Calculated properties

amorphous phase of In-Ga-Zn-O with 5:1:3 cation stoichiometry, nearest metal to an H on metal at an O vacancy holding one H (charge +1) by HSE06 ΔSCF on r2SCAN geometries (remark: not checked against measurements; a learned potential made the glass) => Ga 2p ΔBE spread (1σ over the 5 selected sites that are Ga) 0.26 eV
amorphous In-Ga oxide (In:Ga = 1:5), metal with a share of the trapped electrons at an O vacancy holding one H (charge -1; with two electrons trapped on metals) by r2SCAN ΔSCF (remark: not checked against measurements; a learned potential made the glass; some sites may ionize in a larger cell; some sites aren't minima in HSE06; some sites include a lasting rearrangement of the glass; most sites are probably less stable than at charge +1) => Ga 2p ΔBE spread (1σ over the 42 selected sites that are Ga) 0.30 eV
non-crystalline Ga-Zn oxide of metal composition Ga:Zn = 5:1, metal with a share of the trapped electrons at interstitial H (charge -1; with two electrons trapped on metals) by r2SCAN ΔSCF (remark: not checked against measurements; a learned potential made the glass; some sites may ionize in a larger cell; some sites aren't minima in HSE06; most sites include a lasting rearrangement of the glass) => Ga 2p ΔBE spread (1σ over the 57 selected sites that are Ga) 0.29 eV